## V_O near the interface of amorphous HfO2 deposited on monolayer WSe2, d = 6.3 Å from interface 1 into a-HfO2, local coordination 3 × Hf
HSE06+D3(BJ) results
remark: one site in one model; this method missed its lab check
isotropic Hf-177 hyperfine coupling of the atom with the most spin (charge state +1): 377.5 MHz

## an O vacancy with added 2 H near the interface of amorphous La2O3 on amorphous HfO2, 0.5 Å into the amorphous HfO2 from interface 1
DFT-HSE06 results
remark: one site in one model; the passivant doesn't stay bonded at the defect; its depth differs with its charge; this method missed its lab check
isotropic Hf-177 hyperfine coupling of the atom with the most spin (charge state +3): 198.8 MHz

## Hf on Si's site near the interface of HfO2 on Si(001), 1.3 Å into the Si from interface 2, the lower (001) face of Si against HfO2, at a site bonded to 4 Si
DFT-HSE06 results
remark: one site in one model; its depth differs with its charge; this method missed its lab check
isotropic Hf-177 hyperfine coupling of the atom with the most spin (charge state +1): 83.0 MHz

## missing O atom with 2 H atoms added, near the boundary of amorphous HfO2 on amorphous SiO2, a-HfO2 side of interface 1, d = 1.2 Å
DFT-HSE06 results
remark: one site in one model; the passivant doesn't stay bonded at the defect; this method missed its lab check
isotropic Hf-177 hyperfine coupling of the atom with the most spin (charge state +3): 351.8 MHz